Formula  Case  Theory  Remark  Additional specific resistance due to the solute [fΩ m²]  Specific resistance [fΩ m²]  Mean electron reflection probability [%]  Landauer conductance per unit area [×10¹⁵ S/m²]
Ta at the Σ3 (112)[1-10] symmetric tilt grain boundary in fcc Ir  substituting for Ir, 1.38 solute atoms per nm²  PBEsol + Landauer transport  the same calculation in r2SCAN missed its lab check on pure metals' clean boundaries; the solute hardly binds there; the solute's site lies off the boundary plane; may not be converged  0.069  0.631  56.0  0.8862